Ru [#194], substitutional Ti-P pair (both on Ru sites), 96-site cell, d_pair = 2.78 Å, site-to-site distance 2.65 Å, 2 host neighbors in common
functional: DFT (r2SCAN)
V_rel(pair) − ΣV_rel(isolated defects): 0.2 Å3
greatest distance moved by a host atom: 0.04 Å
partial charge on titanium from Bader analysis: 1.43 e
shortest titanium-ruthenium distance: 2.65 Å
off-center displacement of Ti: 0.03 Å
partial charge on phosphorus from Bader analysis: -0.42 e

RuAl [#221], interstitial C-C pair, CsCl prototype, 108-site cell, d = 5.24 Å, non-overlapping host neighbour shells, neighbours of each C: 2 Al + 4 Ru
functional: DFT (r2SCAN)
V_rel(pair) − ΣV_rel(isolated defects): 0.2 Å3
greatest distance moved by a host atom: 0.44 Å
partial charge on carbon from Bader analysis: -1.53 e
shortest carbon-aluminum distance: 1.92 Å

Cu [Fm-3m], Rh-F pair (Rh on Cu's site and F on Cu's site), 108-site supercell, 4.33 Å apart, on lattice sites 4.37 Å apart, sharing 1 host neighbour
functional: DFT (r2SCAN)
V_rel(pair) − ΣV_rel(isolated defects): 0.0 Å3
greatest distance moved by a host atom: 0.06 Å
partial charge on rhodium from Bader analysis: -0.42 e
shortest rhodium-copper distance: 2.54 Å
off-center displacement of Rh: 0.01 Å
partial charge on fluorine from Bader analysis: -0.75 e

Mo [#229], interstitial-substitutional B-F pair, with F replacing Mo and displaced from the ideal lattice site,, supercell of 108 sites, d(B–F) = 1.47 Å, no host neighbors in common, CN(B–Mo) = 5, CN(F–Mo) = 5
functional: DFT (r2SCAN)
V_rel(pair) − ΣV_rel(isolated defects): -7.2 Å3
greatest distance moved by a host atom: 0.10 Å
partial charge on boron from Bader analysis: -0.11 e
shortest boron-molybdenum distance: 2.33 Å
partial charge on fluorine from Bader analysis: -0.95 e
shortest fluorine-molybdenum distance: 2.48 Å

Ir [Fm-3m], Mn-H pair (Mn on Ir's site and interstitial H), 108-site supercell, 4.30 Å apart, sharing 1 host neighbour, H beside 6 Ir
functional: DFT (r2SCAN)
V_rel(pair) − ΣV_rel(isolated defects): 0.0 Å3
greatest distance moved by a host atom: 0.06 Å
partial charge on manganese from Bader analysis: 0.99 e
shortest manganese-iridium distance: 2.68 Å
off-center displacement of Mn: 0.00 Å
partial charge on hydrogen from Bader analysis: 0.00 e

Rh [#225], pair of carbon and oxygen interstitials, 3.33 Å pair in a 108-site cell, first shells of 6 Rh for C and 4 Rh for O, 1 host atom common to both
functional: DFT (r2SCAN)
V_rel(pair) − ΣV_rel(isolated defects): 0.3 Å3
greatest distance moved by a host atom: 0.29 Å
partial charge on carbon from Bader analysis: -0.55 e
shortest carbon-rhodium distance: 1.94 Å
partial charge on oxygen from Bader analysis: -0.85 e
shortest oxygen-rhodium distance: 1.90 Å

NiSi [#62], F-O pair (F off-centre on a vacant Si site and O off-centre on a vacant Ni site), MnP type structure, 96-site supercell, 4.93 Å apart, on lattice sites 3.75 Å apart, sharing no host neighbours, F beside 3 Ni, O beside 3 Si
functional: DFT (r2SCAN)
V_rel(pair) − ΣV_rel(isolated defects): 0.4 Å3
greatest distance moved by a host atom: 0.35 Å
partial charge on fluorine from Bader analysis: -0.74 e
shortest fluorine-nickel distance: 2.01 Å
off-center displacement of F: 0.65 Å
partial charge on oxygen from Bader analysis: -1.73 e